compound, space group, case, method, remark, result
(311) spinel cadmium thioaluminate surface, -, another cut, r²SCAN+rVV10, perhaps lowered by a distortion, surface energy 0.79 J/m2
CaRh(OH)Te2, P3m1, -, r²SCAN+rVV10, -, bulk modulus 64 GPa
Pb4La4Th5O20, Cmcm, face: (4 4 1), r2SCAN, -, mean surface energy of the equilibrium shape 0.43 J/m²; share of the equilibrium shape on its main form of face 58 %; flatness of the equilibrium shape 1.06; elongation of the equilibrium shape 1.87; sphericity of the equilibrium shape 0.82; formation energy of a 5 nm particle -3.168 eV per atom
La4Sn3, I-43d, -, r2SCAN, -, net moment 0.00 μB/atom
Lu3TaO7, P-1, -, r2SCAN, -, density 9.92 g/cm³; energy above competing phases 19 meV/atom; cohesive energy 7.37 eV/atom
BiCuS2, Pnma, -, r²SCAN+rVV10, -, shear modulus 27 GPa; Young's modulus 70 GPa
Si5O2N2, P21, -, r2SCAN, -, energy of formation -1.37 eV/atom
WMoSe2S2, P-6m2, -, r²SCAN+rVV10, -, volume 19.3 Å³/atom
Ti2Mo6Al, P-3m1, -, r2SCAN, -, density 8.22 g/cm³; cohesive energy 5.32 eV/atom; states at Fermi level 0.742 per eV per atom
Na2Co5O10, C2/m, -, r²SCAN+U+rVV10, -, net moment 0.00 μB/atom
LiMgNiZn3, R3m, (10-11) surface, RPBE, "on the NiZn2 side of (10−11), next to Ni", barrier to splitting adsorbed H2 in RPBE 0.16 eV; transition-state energy for splitting H2 in RPBE 0.11 eV; energy of H2's fragments side by side in RPBE -0.04 eV
(110) Fe5Co4 surface, I4/mmm, -, r2SCAN, -, surface energy 2.68 J/m2